Q: What does GGA-PBEsol give for Cu3MoN4 in Pmn21?
A: The Debye temperature derived from elastic moduli is 431.1 K.

Task: estimate the r²SCAN result for Ru2Ni2GeSi in P4mm (on the lattice of Pt2Ni2GeSi).
Answer: computed band gap E_g 0.00 eV

Task: estimate the B3LYP+SOC result for Pb5S2SeTe2 in C2/m.
Answer: computed band gap E_g 0.62 eV

Task: estimate the r²SCAN result for In3Al3P2Sb4 in P3m1 (at 3 GPa).
Answer: minimum optical phonon frequency ω_min at the Γ point (imaginary modes negative) 27.54 cm^-1

Task: estimate the HSE result for MoMnFeAl in P4mm, tetragonal.
Answer: formation energy from the elements 0.51 eV/atom

Q: What does MN15-L give for Al4ZrSiO10 in Amm2, orthorhombic?
A: The hole effective mass m_h* harmonically averaged over directions is 1.276 mₑ.

Q: What does GGA-PBEsol give for Cs2AgRhCl6 in Fm-3m, cubic?
A: The bulk modulus K is 38 GPa.

Q: What does MACE-MPA-0 (machine-learned potential) give for RbKLiAs in P21/m (remark: without LO-TO splitting)?
A: The ω_max(Γ) is 467 cm^-1.

Q: What does PET-OMat-S (machine-learned potential) give for HfZrPdZn in P4mm, tetragonal?
A: The polycrystalline shear modulus in the Voigt-Reuss-Hill approximation is 33.71 GPa, the isotropic Young's modulus in the Voigt–Reuss–Hill (VRH) scheme is 92.07 GPa, the C11 is 144.5 GPa, the C12 is 104.2 GPa, the C13 is 100.6 GPa and the C33 is 131.3 GPa.

Q: What does HSE give for CaLaAuIn in F-43m?
A: The C44 is 29.76 GPa, the isotropic Poisson ratio (VRH) is 0.333, the isotropic aggregate V_P is 3.250 km/s, the S-wave velocity of the polycrystalline material is 1.628 km/s and the Debye temperature derived from elastic moduli is 179.3 K.

Task: estimate the PET-OMat-S+D3(BJ) (machine-learned potential) result for InGaAl2P4 in P-42m.
Answer: formation energy from the elements -0.43 eV/atom

Q: What does PBEsol+D4 give for CsRbAg2S2 in P4mm, tetragonal (remark: without LO-TO splitting)?
A: The ω_max(Γ) is 230 cm^-1.

Q: What does rev-vdW-DF2 give for Hf2N2Se in P63/mmc, hexagonal (same cell size and shape as Hf2N2S)?
A: The computed band gap E_g is 0.59 eV.

Q: What does HSE give for Li3AgTe in P63/m, hexagonal?
A: The atomic volume is 22.5 Å³/atom.

Q: What does rev-vdW-DF2 give for BaAuSi2Ge in I4mm, tetragonal?
A: The density of states within about 0.2 eV of the Fermi energy is 0.235 states/eV per atom.

Task: estimate the rVV10 result for TaWSe2Te2 in P3m1, trigonal.
Answer: computed band gap E_g 0.00 eV

Task: estimate the GFN1-xTB (tight binding) result for rhombohedral Bi2Se3 (under uniaxial strain of +2.4% in the [11-20] direction, other dimensions fixed).
Answer: minimum optical phonon frequency ω_min at the Γ point (imaginary modes negative) 25.15 cm^-1

Task: estimate the GGA-PBEsol result for BaAu in R-3m.
Answer: formation energy from the elements -0.59 eV/atom

Task: estimate the GGA-PBEsol result for RuPt2Cd in P4/mmm.
Answer: orientation-averaged ρλ product 9.337 10⁻¹⁶ Ω m², ρ_0λ within the basal plane 7.048 10⁻¹⁶ Ω m², bulk resistivity × MFP, c direction 26.67 10⁻¹⁶ Ω m², isotropic Poisson ratio (VRH) 0.328, isotropic aggregate V_P 4.559 km/s and S-wave velocity of the polycrystalline material 2.308 km/s

Q: What does GGA-PBEsol give for Zn2SiS4 in Fd-3m, cubic?
A: The electron band mass is 0.17 mₑ.

Q: What does GGA-PBEsol give for Ti2CoAl3 in R-3m, rhombohedral?
A: The density of states within about 0.2 eV of the Fermi energy is 1.044 states/eV per atom, the polycrystalline shear modulus in the Voigt-Reuss-Hill approximation is 99.37 GPa, the isotropic Young's modulus in the Voigt–Reuss–Hill (VRH) scheme is 241.6 GPa, the C11 is 265.2 GPa, the C12 is 67.07 GPa and the C13 is 83.44 GPa.

Q: What does r²SCAN give for Fr6Se2IBr in P-6m2, hexagonal (+2% equibiaxial strain in (0001)) (remark: doubtful: two programs disagree under PBEsol)?
A: The unit-cell edge length c is 8.942 angstrom and the ε_⊥ (normal to the (0001) plane) is -1.338 %.

Q: What does r²SCAN+D3(BJ)-ATM+SOC give for BaCuBSe3 in C2/m (remark: doubtful: it includes the strain energy of another functional's geometry)?
A: The formation energy from the elements is -0.88 eV/atom.

Q: What does GGA-PBEsol give for Sc2InN3 in Cmcm, orthorhombic?
A: The formation energy from the elements is -1.27 eV/atom.